Q: What does DFT-r2SCAN give for monoclinic MgV₂O₆ in C2/c?
A: The highest polar longitudinal frequency is 1052 cm-1.

Task: estimate the DFT-r2SCAN result for rhombohedral Bi₂ZnPdO₆ in R3.
Answer: highest polar longitudinal frequency 617 cm-1

Task: estimate the DFT-r2SCAN result for rhombohedral Rh₂(SO₄)₃ in R-3.
Answer: highest polar longitudinal frequency 1248 cm-1

Task: estimate the DFT-r2SCAN result for tetragonal Zn₂OS in I-42d.
Answer: highest polar longitudinal frequency 508 cm-1

Task: estimate the r²SCAN+rVV10 and HSE06 result for monoclinic AmI₂ in P2₁/c.
Answer: highest polar longitudinal frequency 122 cm-1

Task: estimate the r²SCAN+U and HSE06 result for CuMnVO4 in Cmcm.
Answer: highest polar longitudinal frequency 885 cm-1

Task: estimate the DFT-r2SCAN result for orthorhombic BaZnO₂ in Pna2₁ (remark: has imaginary modes).
Answer: highest polar longitudinal frequency 596 cm-1

Q: What does r²SCAN+U+rVV10 and HSE06 give for RbVBr3 in P63/mmc?
A: The highest polar longitudinal frequency is 261 cm-1.